Computed values

crystal & space group & theory & N(E) within ~0.4 eV of E$_{F}$ [states/eV per atom] \\
\hline
tetragonal Hf$_{5}$Te$_{4}$ & I4/m, No. 87 & optB88-vdW & 0.589 \\
monoclinic Ta$_{4}$Se$_{3}$S$_{5}$ & Cm, No. 8 & MS-PBEl & 0.473 \\